WMoSe₂Te₂ in P6̄m2, No. 187, +1.5% uniaxial strain along [1-100] by PBE+rVV10L => mean electron mass 0.47 electron masses
MgHf₂O₅ (magnesium hafnium oxide) in Cmcm, No. 63 by LDA+U => mean electron mass 0.48 electron masses
In₂Ga₄P₅As in Cm, No. 8, -3.6% uniaxial strain along [100] by DFT-PBEsol (remark: doubtful) => mean electron mass 0.10 electron masses
Y₂GeSiO₇ in Cm, No. 8, +0.5% biaxial strain in the (010) plane by DFT-PBE => mean electron mass 0.48 electron masses
corundum-type Rh₂O₃, -0.8% biaxial strain in the (0001) plane by DFT-r2SCAN => mean electron mass 3.12 electron masses
Ge2InTaO6 in P4/mmm by r2SCAN+rVV10 => mean electron mass 0.28 electron masses
Li₂TaNbO₆ (lithium tantalum niobium oxide) in R3̄, No. 148 by MS2 => mean electron mass 0.61 electron masses
WSeTe, 2D sheet, -2% biaxial strain in its plane by DFT-PBE => mean electron mass 0.53 electron masses